{"compound": "As3GaV12", "space_group": "Pmmm, orthorhombic", "method": "r2SCAN", "number of electrons in occupied 4s states per As atom": 1.5, "occupied As 4s band center relative to the Fermi level [eV]": -12.48, "number of electrons in occupied 4p states per As atom": 3.8, "occupied As 4p band center relative to the Fermi level [eV]": -4.83}
{"compound": "Ba3In2I8", "space_group": "C2/m", "method": "r2SCAN+rVV10", "number of electrons in occupied 5p states per Ba atom": 6.0, "occupied Ba 5p band centre relative to the VBM [eV]": -12.91, "number of electrons in occupied 5s states per In atom": 2.0, "occupied In 5s band centre relative to the VBM [eV]": -2.65, "number of electrons in occupied 5p states per In atom": 1.0, "number of electrons in occupied 5p states per I atom": 5.6}
{"compound": "ordered Mg0.5Zn0.5", "space_group": "Pmma, orthorhombic", "method": "r2SCAN", "number of electrons in occupied 3d states per Zn atom": 10, "occupied Zn 3d band center relative to the Fermi level [eV]": -7.68}
{"compound": "CuScZr2", "space_group": "I4/mmm, tetragonal", "method": "r2SCAN", "number of electrons in occupied 3d states per Sc atom": 1.8, "occupied Sc 3d band center relative to the Fermi level [eV]": -1.44, "number of electrons in occupied 4d states per Zr atom": 3.2, "occupied Zr 4d band center relative to the Fermi level [eV]": -1.25, "number of electrons in occupied 3d states per Cu atom": 9.7, "occupied Cu 3d band center relative to the Fermi level [eV]": -3.30}
{"compound": "AsMn2Ni3", "space_group": "R-3m, rhombohedral", "method": "r2SCAN", "number of electrons in occupied 3d states per Mn atom": 5.6, "occupied Mn 3d band center relative to the Fermi level [eV]": -3.00, "number of electrons in occupied 3d states per Ni atom": 8.9, "occupied Ni 3d band center relative to the Fermi level [eV]": -2.22, "number of electrons in occupied 4s states per As atom": 1.6, "occupied As 4s band center relative to the Fermi level [eV]": -12.84}
{"compound": "Bi2Ga2Rb", "space_group": "I4/mmm, tetragonal", "method": "r2SCAN+rVV10", "number of electrons in occupied 4p states per Rb atom": 6.0, "occupied Rb 4p band center relative to the Fermi level [eV]": -12.85, "number of electrons in occupied 4s states per Ga atom": 1.3, "occupied Ga 4s band center relative to the Fermi level [eV]": -5.79, "number of electrons in occupied 4p states per Ga atom": 1.8, "number of electrons in occupied 6s states per Bi atom": 1.7}
{"compound": "K2O7Tl4", "space_group": "P-31m, trigonal", "method": "r2SCAN", "number of electrons in occupied 2p states per O atom": 5.0, "occupied O 2p band centre relative to the VBM [eV]": -1.67}
{"compound": "garnet-type Na1.5Li1.5CrF6", "method": "r2SCAN+U", "number of electrons in occupied 3d states per Cr atom": 3.9, "occupied Cr 3d band centre relative to the VBM [eV]": -1.98, "number of electrons in occupied 2p states per F atom": 5.7, "occupied F 2p band centre relative to the VBM [eV]": -3.53}
{"compound": "F11Mn6O", "space_group": "Cm, monoclinic", "method": "r2SCAN+U", "number of electrons in occupied 3d states per Mn atom": 5.1, "occupied Mn 3d band centre relative to the VBM [eV]": -2.76, "number of electrons in occupied 2p states per O atom": 5.1, "occupied O 2p band centre relative to the VBM [eV]": -3.18, "number of electrons in occupied 2p states per F atom": 5.7, "occupied F 2p band centre relative to the VBM [eV]": -5.35}
{"compound": "VMn2As", "space_group": "Fm-3m", "method": "r2SCAN", "number of electrons in occupied 4p states per As atom": 4.0, "occupied As 4p band center relative to the Fermi level [eV]": -5.39}
{"compound": "Sc3Sb2Se", "space_group": "Immm", "method": "r2SCAN", "number of electrons in occupied 4p states per Se atom": 4.8, "occupied Se 4p band center relative to the Fermi level [eV]": -4.82}
{"compound": "C10H13N5O4", "space_group": "P21, monoclinic", "method": "r2SCAN+rVV10", "number of electrons in occupied 2p states per N atom": 3.2, "occupied N 2p band centre relative to the VBM [eV]": -4.86}